First-principles data

Within DFT-PBEsol, Ti₂Ru₃Ga (P-3m1, trigonal) is found to have a stiffness matrix element C33 of 367.1 GPa, a stiffness matrix element C44 of 103.5 GPa, a Poisson's ratio (Voigt–Reuss–Hill average) of 0.312, an isotropic aggregate VP of 6.272 km s⁻¹, a transverse acoustic velocity vT in polycrystalline form of 3.278 km s⁻¹ and an elastic Debye temperature θD of 454.8 K.

Within DFT-PBEsol, Sc2CuGa3 (P3m1) is found to have a stiffness matrix element C33 of 147.8 GPa, a stiffness matrix element C44 of 80.27 GPa, a Poisson's ratio (Voigt–Reuss–Hill average) of 0.212, an isotropic aggregate VP of 5.586 km s⁻¹, a transverse acoustic velocity vT in polycrystalline form of 3.377 km s⁻¹ and an elastic Debye temperature θD of 434.2 K.

Within DFT-r2SCAN, Mg₂B (P-3m1, trigonal) is found to have a stiffness matrix element C33 of 109.5 GPa, a stiffness matrix element C44 of 23.08 GPa, a Poisson's ratio (Voigt–Reuss–Hill average) of 0.232, an isotropic aggregate VP of 7.851 km s⁻¹, a transverse acoustic velocity vT in polycrystalline form of 4.636 km s⁻¹ and an elastic Debye temperature θD of 609.9 K.

Within DFT-PBEsol, In₂AlNAs₂ (P3m1, trigonal) is found to have a stiffness matrix element C33 of 145.0 GPa, a stiffness matrix element C44 of 26.99 GPa, a Poisson's ratio (Voigt–Reuss–Hill average) of 0.324, an estimated Vickers hardness (empirical correlation) of 4.473 GPa, an isotropic aggregate VP of 4.623 km s⁻¹ and a transverse acoustic velocity vT in polycrystalline form of 2.358 km s⁻¹.

Within GAM, In₂Ga₅P₃Sb₄ (R3m, rhombohedral) is found to have a stiffness matrix element C33 of 102.0 GPa, a stiffness matrix element C44 of 27.74 GPa, a Poisson's ratio (Voigt–Reuss–Hill average) of 0.224 and an estimated Vickers hardness (empirical correlation) of 4.688 GPa.

Ti₃Se (I-4, tetragonal) was studied in DFT-PBEsol, where its stiffness matrix element C33 equals 257.9 GPa, its stiffness matrix element C44 equals 57.68 GPa, its Poisson's ratio (Voigt–Reuss–Hill average) equals 0.301, its isotropic aggregate VP equals 6.203 km s⁻¹, its transverse acoustic velocity vT in polycrystalline form equals 3.309 km s⁻¹ and its elastic Debye temperature θD equals 438.8 K.

SrAg4Zn (P-6m2) was studied in DFT-PBEsol, where its stiffness matrix element C33 equals 127.6 GPa, its stiffness matrix element C44 equals 25.53 GPa, its Poisson's ratio (Voigt–Reuss–Hill average) equals 0.337, its isotropic aggregate VP equals 3.761 km s⁻¹, its transverse acoustic velocity vT in polycrystalline form equals 1.864 km s⁻¹ and its elastic Debye temperature θD equals 227.9 K.

Within DFT-PBEsol, Y₈GaSe₄S₃ (R-3m, rhombohedral) is found to have a stiffness matrix element C33 of 128.8 GPa, a stiffness matrix element C44 of 72.25 GPa and a Poisson's ratio (Voigt–Reuss–Hill average) of 0.256.

Within DFT-PBEsol, MgSc₅Ir₄ (P4/mmm, tetragonal) is found to have a stiffness matrix element C33 of 121.6 GPa, a stiffness matrix element C44 of 62.08 GPa, a Poisson's ratio (Voigt–Reuss–Hill average) of 0.258, an isotropic aggregate VP of 4.394 km s⁻¹, a transverse acoustic velocity vT in polycrystalline form of 2.509 km s⁻¹ and an elastic Debye temperature θD of 317.2 K.

Cs₃Rb₂AuSb₂ (R-3m, rhombohedral) was studied in DFT-r2SCAN, where its stiffness matrix element C33 equals 38.79 GPa, its stiffness matrix element C44 equals 4.08 GPa, its Poisson's ratio (Voigt–Reuss–Hill average) equals 0.303, its isotropic aggregate VP equals 2.280 km s⁻¹, its transverse acoustic velocity vT in polycrystalline form equals 1.212 km s⁻¹ and its elastic Debye temperature θD equals 114.7 K.

Within DFT-HSE06, Sc₃Ru₂Ga (P4/mmm, tetragonal) is found to have a stiffness matrix element C33 of 187.4 GPa, a stiffness matrix element C44 of 67.87 GPa, a Poisson's ratio (Voigt–Reuss–Hill average) of 0.269, an isotropic aggregate VP of 5.748 km s⁻¹, a transverse acoustic velocity vT in polycrystalline form of 3.234 km s⁻¹ and an elastic Debye temperature θD of 415.8 K.

Within DFT-PBEsol, LaYAgCu (P4mm, tetragonal) is found to have a stiffness matrix element C33 of 94.37 GPa, a stiffness matrix element C44 of 26.44 GPa, a Poisson's ratio (Voigt–Reuss–Hill average) of 0.351, an isotropic aggregate VP of 3.649 km s⁻¹, a transverse acoustic velocity vT in polycrystalline form of 1.746 km s⁻¹ and an elastic Debye temperature θD of 205.6 K.

Zr₃Ge₂ (P4/mbm, tetragonal) was studied in DFT-PBEsol, where its stiffness matrix element C33 equals 203.3 GPa, its stiffness matrix element C44 equals 102.2 GPa and its Poisson's ratio (Voigt–Reuss–Hill average) equals 0.231.

Within DFT-r2SCAN, TiIrSi (P-6m2, hexagonal) is found to have a stiffness matrix element C33 of 345.5 GPa, a stiffness matrix element C44 of 74.45 GPa, a Poisson's ratio (Voigt–Reuss–Hill average) of 0.327, an isotropic aggregate VP of 5.718 km s⁻¹, a transverse acoustic velocity vT in polycrystalline form of 2.901 km s⁻¹ and an elastic Debye temperature θD of 398.5 K.

Within DFT-PBEsol, Ga₅AlN₃As₃ (P31m, trigonal) is found to have a stiffness matrix element C33 of 209.9 GPa, a stiffness matrix element C44 of 41.84 GPa, a Poisson's ratio (Voigt–Reuss–Hill average) of 0.313, an estimated Vickers hardness (empirical correlation) of 6.348 GPa, an isotropic aggregate VP of 5.339 km s⁻¹ and a transverse acoustic velocity vT in polycrystalline form of 2.788 km s⁻¹.

Within DFT-PBEsol, Ni₂AuIn₄ (R-3m, rhombohedral) is found to have a stiffness matrix element C33 of 140.1 GPa, a stiffness matrix element C44 of 46.25 GPa, a Poisson's ratio (Voigt–Reuss–Hill average) of 0.364, an isotropic aggregate VP of 3.751 km s⁻¹, a transverse acoustic velocity vT in polycrystalline form of 1.737 km s⁻¹ and an elastic Debye temperature θD of 217.0 K.

Within DFT-PBEsol, Hf2ZrVN4 (R3m) is found to have a stiffness matrix element C33 of 450.6 GPa, a stiffness matrix element C44 of 207.2 GPa, a Poisson's ratio (Voigt–Reuss–Hill average) of 0.254, an isotropic aggregate VP of 6.865 km s⁻¹, a transverse acoustic velocity vT in polycrystalline form of 3.943 km s⁻¹ and an elastic Debye temperature θD of 590.3 K.

Within r2SCAN+D3(BJ), FeRhSe₂ (P-4m2, tetragonal) is found to have a stiffness matrix element C33 of 39.92 GPa, a stiffness matrix element C44 of 13.36 GPa and a Poisson's ratio (Voigt–Reuss–Hill average) of 0.251.

Within DFT-PBEsol, Ba₅Mg₄In₄ (C2/m, monoclinic) (remark: doubtful: it relaxed to a cell whose proportions differ from the given one's by over 8%) is found to have a stiffness matrix element C33 of 46.12 GPa, a stiffness matrix element C44 of 16.78 GPa and a Poisson's ratio (Voigt–Reuss–Hill average) of 0.370.

YHBrI (P-3m1, trigonal) was studied in rVV10, where its stiffness matrix element C33 equals 36.41 GPa, its stiffness matrix element C44 equals 7.63 GPa and its Poisson's ratio (Voigt–Reuss–Hill average) equals 0.262.

Ba₄Se₃Te (I4/mmm, tetragonal) was studied in DFT-PBEsol, where its stiffness matrix element C33 equals 90.51 GPa, its stiffness matrix element C44 equals 14.25 GPa, its Poisson's ratio (Voigt–Reuss–Hill average) equals 0.260, its isotropic aggregate VP equals 3.601 km s⁻¹, its transverse acoustic velocity vT in polycrystalline form equals 2.053 km s⁻¹ and its elastic Debye temperature θD equals 203.6 K.

Within DFT-PBEsol, CsKNaP (P-3m1, trigonal) is found to have a stiffness matrix element C33 of 6.85 GPa, a stiffness matrix element C44 of 9.59 GPa, a Poisson's ratio (Voigt–Reuss–Hill average) of 0.210, an isotropic aggregate VP of 2.715 km s⁻¹, a transverse acoustic velocity vT in polycrystalline form of 1.644 km s⁻¹ and an elastic Debye temperature θD of 167.2 K.

ScCu₃Ga₂ (P6₃/mmc, hexagonal) was studied in DFT-PBEsol, where its stiffness matrix element C33 equals 183.6 GPa, its stiffness matrix element C44 equals 51.51 GPa, its Poisson's ratio (Voigt–Reuss–Hill average) equals 0.304, its isotropic aggregate VP equals 5.138 km s⁻¹, its transverse acoustic velocity vT in polycrystalline form equals 2.729 km s⁻¹ and its elastic Debye temperature θD equals 375.2 K.

Within DFT-PBEsol, HfZr₄Zn (P4/mmm, tetragonal) is found to have a stiffness matrix element C33 of 127.0 GPa, a stiffness matrix element C44 of 49.30 GPa, a Poisson's ratio (Voigt–Reuss–Hill average) of 0.352, an isotropic aggregate VP of 4.251 km s⁻¹, a transverse acoustic velocity vT in polycrystalline form of 2.030 km s⁻¹ and an elastic Debye temperature θD of 247.4 K.

SrThCl₆ (R-3, rhombohedral) was studied in DFT-PBEsol, where its stiffness matrix element C33 equals 18.76 GPa, its stiffness matrix element C44 equals 9.68 GPa, its Poisson's ratio (Voigt–Reuss–Hill average) equals 0.246, its isotropic aggregate VP equals 2.222 km s⁻¹, its transverse acoustic velocity vT in polycrystalline form equals 1.290 km s⁻¹ and its elastic Debye temperature θD equals 134.4 K.

LaC8 (P6/mmm) was studied in DFT-PBEsol, where its stiffness matrix element C33 equals 209.0 GPa, its stiffness matrix element C44 equals 20.34 GPa and its Poisson's ratio (Voigt–Reuss–Hill average) equals 0.263.

ZrNb₂CN₂ (P-3m1, trigonal) was studied in DFT-PBEsol, where its stiffness matrix element C33 equals 475.1 GPa, its stiffness matrix element C44 equals 217.8 GPa, its Poisson's ratio (Voigt–Reuss–Hill average) equals 0.257, its isotropic aggregate VP equals 8.214 km s⁻¹, its transverse acoustic velocity vT in polycrystalline form equals 4.700 km s⁻¹ and its elastic Debye temperature θD equals 696.9 K.

CsRb₂Au₃As₂ (R-3m, rhombohedral) was studied in DFT-r2SCAN, where its stiffness matrix element C33 equals 48.75 GPa, its stiffness matrix element C44 equals 10.89 GPa, its Poisson's ratio (Voigt–Reuss–Hill average) equals 0.315, its isotropic aggregate VP equals 2.238 km s⁻¹, its transverse acoustic velocity vT in polycrystalline form equals 1.163 km s⁻¹ and its elastic Debye temperature θD equals 123.1 K.

RbK3Na2As2 (P3m1) was studied in DFT-PBEsol, where its stiffness matrix element C33 equals 25.07 GPa, its stiffness matrix element C44 equals 9.38 GPa, its Poisson's ratio (Voigt–Reuss–Hill average) equals 0.241, its isotropic aggregate VP equals 3.433 km s⁻¹, its transverse acoustic velocity vT in polycrystalline form equals 2.005 km s⁻¹ and its elastic Debye temperature θD equals 207.2 K.

V₈Ni (I4/mmm, tetragonal) was studied in DFT-PBEsol, where its stiffness matrix element C33 equals 304.9 GPa, its stiffness matrix element C44 equals 48.82 GPa, its Poisson's ratio (Voigt–Reuss–Hill average) equals 0.364, its isotropic aggregate VP equals 6.468 km s⁻¹, its transverse acoustic velocity vT in polycrystalline form equals 2.994 km s⁻¹ and its elastic Debye temperature θD equals 431.4 K.

CaY2Te3 (P-3m1) was studied in DFT-PBEsol, where its stiffness matrix element C33 equals 77.76 GPa, its stiffness matrix element C44 equals 46.27 GPa, its Poisson's ratio (Voigt–Reuss–Hill average) equals 0.312, its isotropic aggregate VP equals 3.924 km s⁻¹, its transverse acoustic velocity vT in polycrystalline form equals 2.050 km s⁻¹ and its elastic Debye temperature θD equals 222.4 K.

Within DFT-PBEsol, Nb₆Ru₇ (R-3m, rhombohedral) is found to have a stiffness matrix element C33 of 412.2 GPa, a stiffness matrix element C44 of 72.24 GPa, a Poisson's ratio (Voigt–Reuss–Hill average) of 0.346, an isotropic aggregate VP of 6.055 km s⁻¹, a transverse acoustic velocity vT in polycrystalline form of 2.940 km s⁻¹ and an elastic Debye temperature θD of 393.9 K.